Simulation summary

Q: What does r²SCAN+rVV10 give for the reaction C-H* + RuO4 → C-(RuO4·H)* at a full inhibitor layer of pivalic acid (bound by tBuCOOH + OH* → C5H9O2* + H2O; 0.7 per nm²) on methylated amorphous SiO2 (a model of SiOCH), with 2.8 Si-CH3 and 1.4 OH per nm² (1.45 nm² cell) (remark: not checked against measurements; one patch of a glass that a learned potential made; the slab may have a lower form)?
A: The ΔE_TS (vs. separated reactants) is 0.92 eV, the activation barrier from the adsorbed state is 1.53 eV, the inhibitor-induced shift in transition-state energy (inhibited minus uninhibited surface, each at its best site) is 0.14 eV and the ΔE_rxn (separated reactants → adsorbed products) is -0.83 eV.

Q: What does DFT-r2SCAN give for an O atom (bonded to 4 In; 3.40 Å from the defect) at an O vacancy (charge 0; the missing O was bonded to 2 In and 1 Ga; nearest metals Ga at 1.8 Å, In at 2.1 Å, In at 2.6 Å, In at 3.1 Å and In at 3.2 Å) in non-crystalline In–Ga–Zn oxide with [In]:[Ga]:[Zn] = 10:1:1 (remark: not checked against measurements; a learned potential made the glass; it may ionize in a larger cell; with the core hole its sign may differ)?
A: The initial-state O 1s core-level binding energy shift relative to the O average in the defect-free film is -0.36 eV and the O 1s binding energy shift in the initial-state approximation, relative to the same atom without the defect is 0.03 eV.

Q: What does r²SCAN molecular dynamics give for the recoil ejection of F from the surface of initially bare Si(100), with buckled dimers (p(2×2)), then modified (added HF: 5.1 per nm²) (kick along the outward normal to the F atom, which has 1 F-Si bond to the surface and is outermost, 1.18 nm² cell at 0 K, one trajectory after a recoil of 7.753 eV)?
A: The vertical rise Δz of F at 6.31 fs is 0.54 Å, the vertical rise Δz of F at 13.71 fs is 1.06 Å, the vertical rise Δz of F at 22.51 fs is 1.57 Å, the vertical rise Δz of F at 33.01 fs is 2.05 Å, the vertical rise Δz of F at 46.51 fs is 2.55 Å and the vertical rise Δz of F at 61.51 fs is 3.01 Å.

Task: estimate the ωB97X-D3(BJ) result for the gas-phase silylation ZnCl2 + SiH4 → Zn(SiH3)Cl + HCl.
Answer: Zn–Cl bond distance (reacting bond, first reactant) 2.08 Å, BO_Mayer(Zn–Cl) of the reacting bond in reactant 1 1.10, net charge on the Zn atom in reactant 1 by Hirshfeld partitioning 0.56 e, reacting H-Si bond distance in reactant 2 1.48 Å and H–Si Mayer bond order in the second reactant (reacting bond) 0.96